{"compound": "PdSnY", "space_group": "#62", "system": "r2SCAN-relaxed structure, b < a < c", "method": "HSE06 + Boltzmann transport with a constant mean free path", "remark": "not checked against measurements", "transverse Lorentz-force magnetoresistance Δρ/ρ (mean over three axes, B × MFP = 100 T nm) [%]": 2.4, "transverse Lorentz-force magnetoresistance Δρ/ρ (mean over three axes, B × MFP = 1000 T nm) [%]": 46, "orbital Δρ_∥/ρ_0 averaged over three axes at Bℓ = 100 T·nm [%]": 1.4, "orbital Δρ_∥/ρ_0 averaged over three axes at Bℓ = 1000 T·nm [%]": 25}
{"compound": "NH2 on Cl-terminated Si(111), all top-layer Si dangling bonds capped by Cl", "system": "molecular adsorption, coverage 0.87 nm⁻²", "method": "r2SCAN+rVV10", "remark": "distant slab atoms move, so it may depend on the cell's size; at best metastable, as a reacted form is lower in r2SCAN+rVV10", "surface deformation energy [eV]": 1.75, "adsorbate strain energy (distortion/interaction analysis) [eV]": 0.01, "interaction energy of adsorbate and substrate frozen in their adsorbed geometries [eV]": -2.97, "nonlocal dispersion contribution to the adsorption energy [eV]": -0.18, "ΔZPE of adsorption [eV]": 0.23, "highest harmonic wavenumber of the adsorbate [cm⁻¹]": 3321}
{"compound": "amorphous In2O3", "system": "O atom (bonded to 4 In; 3.90 Å from the defect) at an O vacancy holding two H (charge 0; as two H on metals; the missing O was bonded to 4 In; nearest metals In at 1.8 Å, In at 2.4 Å, In at 2.5 Å, In at 3.1 Å and In at 3.7 Å)", "method": "r²SCAN", "remark": "not checked against measurements; a learned potential made the glass; with the core hole its sign may differ", "O 1s binding energy shift without final-state effects, relative to the O average in the defect-free film [eV]": 0.31, "initial-state O 1s core-level binding energy shift relative to the same atom in the defect-free structure [eV]": 0.03}
{"compound": "solid Cu(C8H13N2)2 (C8H13N2 has SMILES CN=C(C)C=C1CCC[N-]1)", "system": "molecular crystal, space group Pbca, 8 formula units per primitive cell, an ordered model of a disordered crystal", "method": "rev-vdW-DF2", "mean bond length ⟨d(Cu–N)⟩ [Å]": 1.962, "closest intermolecular H···H contact [Å]": 2.07, "closest intermolecular C···H contact [Å]": 2.71, "closest intermolecular C···C contact [Å]": 3.29, "closest intermolecular Cu···C contact [Å]": 3.81}